Simulation summary

When rhombohedral Nb₂Zn₃Ga in R3̄m, no. 166 is calculated with hybrid DFT (HSE06), the DOS near EF (about ±0.4 eV) is 0.336 states/eV per atom.
When Ti3Sn6S6P2Se10 in Cm (middle pair) is calculated with rVV10, the DOS near EF (about ±0.4 eV) is 0.447 states/eV per atom and the pair binding energy (negative = bound) is -0.172 eV.
We ran DFT (r2SCAN) on Al on the Zn site (next to 4 Ir and 6 Zn) in monoclinic SrIr₅Zn₇ in C2, no. 5 (1-in-14 replacement) and found that its DOS near EF (about ±0.4 eV) is 0.514 states/eV per atom.
When Pd on the Pt site in tetragonal TaPt in P4/nmm, no. 129 (1-in-16 replacement) is calculated with r2SCAN+rVV10, the DOS near EF (about ±0.4 eV) is 0.456 states/eV per atom.